With GGA-PBEsol, we obtain for the (110) surface of V3Mn2Co (P4/mmm) (8.1 Å film) a net spin moment of 0.05 μB/atom. Calculations on Mn2AlSi (I4/mmm) with r²SCAN yield a net spin moment of 1.20 μB/atom. Calculations on a 2D sheet of MnGeCl4 (#12) (1L nanosheet) with MS0 yield a net spin moment of 0.83 μB/atom. With GGA-PBEsol, we obtain for the (100) facet of Rb2NiCl5 (#107) (d_slab = 14.1 Å) a net spin moment of 0.12 μB/atom. Calculations on the (001) facet of CrPd2Au6 (#12) (d_slab = 18.2 Å) with GGA-PBEsol (remark: not the ground state) yield a net spin moment of 0.42 μB/atom. Calculations on the (101) facet of La3Cr2N6 (#139) (d_slab = 3.7 Å) with GGA-PBEsol (remark: doubtful) yield a net spin moment of 0.27 μB/atom. With HSE, we obtain for the (100) facet of Sr2RuCuO6 (#87) (d_slab = 5.2 Å) a net spin moment of 0.10 μB/atom. Calculations on the (110) facet of V2IrTe6 (#12) (d_slab = 7.7 Å) with r²SCAN yield a net spin moment of 0.33 μB/atom. Calculations on Pt3PdNi4 (P4mm) with optB88-vdW yield a net spin moment of 0.50 μB/atom. Calculations on the (110) surface of CrZn4 (I4/m) (12.6 Å film) with vdW-DF yield a net spin moment of 0.70 μB/atom. With DFT-LDA, we obtain for the (10-10) facet of IrNi5 (#189) (d_slab = 11.3 Å) a net spin moment of 0.61 μB/atom. Calculations on a thin film exposing the (100) face of CrRh3 (~8 Å thick) with r²SCAN (remark: doubtful) yield a net spin moment of 0.51 μB/atom. With HSE, we obtain for Ti3CrN4 (Cmmm) (remark: doubtful) a net spin moment of 0.19 μB/atom. With GGA-PBEsol, we obtain for a thin film exposing the (10-10) face of Zr2NiZn3 (thickness: approx. 9 Å, indexing: ordered cell, substitution: Li for outermost Zn) a net spin moment of 0.20 μB/atom. With GGA-PBEsol, we obtain for the (110) facet of Fe5O8 (#12) (d_slab = 9.5 Å) a net spin moment of 1.23 μB/atom. Calculations on Ti3Pd4In2 (P-3m1) with GGA-PBEsol yield a net spin moment of 0.07 μB/atom.